At the r2SCAN meta-GGA level, cubic WNb [Pm-3m] shows a formation energy of -0.03 eV atom⁻¹. At the r2SCAN meta-GGA level, monoclinic Pt5Ni2Co2 [C2/m] (remark: the magnetic order is undecided) shows a net magnetic moment μ of 0.00 μB per atom. According to DFT (PBEsol), monoclinic Nb18Mg7O36 [Pm] has a mass per unit volume of 5.70 g cm⁻³, a formation energy with respect to competing phases of 55 meV per atom and a density of states at the Fermi level of 0.18 per eV per atom. At the r²SCANh level, monoclinic PaInO4 [P2/c] shows a formation energy of -3.05 eV atom⁻¹. At the LDA against the same mixture relaxed again level, rhombohedral ZrCaSb2 [R-3m] (compare: mixture) shows an E(compound) − E(competing-phase mixture) in DFT-LDA of 21 meV per atom. At the r2SCAN meta-GGA level, the (11-24) surface plane of trigonal Zr6CN [P-31c] shows a surface energy σ of 1.98 J m⁻². According to r²SCAN+rVV10, LiLaTe2 [R-3m] has a formation energy of -1.59 eV atom⁻¹. According to the study of a defect (r²SCAN, against HSE06's band edges), H at an interstitial site in tetragonal SnZn2SiAs4 [I-4] has a formation energy of the defect with the Fermi level at mid-gap, under growth conditions that favour it of 1.76 eV. At the r2SCAN meta-GGA level, tetragonal NbHfO4 [I4_1md] shows a net magnetic moment μ of 0.00 μB per atom. At the r2SCAN meta-GGA level, the (010) surface plane of indium orthovanadate-V (remark: on (010), nearest to In and O) shows an activation barrier Ea for dissociative adsorption of H2(g) calculated with the r2SCAN functional of 0.23 eV, a ΔE‡_diss(H2*, r²SCAN) of 0.30 eV, a r2SCAN transition-state energy for H2 dissociation of 0.23 eV and an EFS(H2 dissociation, adjacent fragments, r²SCAN) of -0.29 eV. At the r2SCAN meta-GGA level, rhombohedral AuCu4LaBa2 [R-3m] shows a mass per unit volume of 6.94 g cm⁻³, a formation energy with respect to competing phases of 51 meV per atom, an E_coh of 3.63 eV atom⁻¹ and a density of states at the Fermi level of 0.50 per eV per atom. According to r2SCAN meta-GGA, rhombohedral TaAl15Zn6Li2O32 [R-3m] has a calculated band-gap energy of 2.31 eV. At the r2SCAN meta-GGA level, tetragonal MgCs2Si4Te8 [I-42m] shows a bulk modulus B of 10 GPa. At the r²SCAN+rVV10, for its lowest face level, orthorhombic Rb2Cs4C32Te9 [Pmm2] shows a surface energy γ of 0.13 J m⁻² and an electron work function of 3.67 eV. At the HSE06 hybrid DFT level, LiAlSi2N4 [Pc] shows a calculated minimum direct band gap of 6.35 eV. According to rev-vdW-DF2, Ta2Te3 [C2/m] has a mass per unit volume of 9.43 g cm⁻³, a formation energy with respect to competing phases of -9 meV per atom and a density of states at the Fermi level of 0.48 per eV per atom.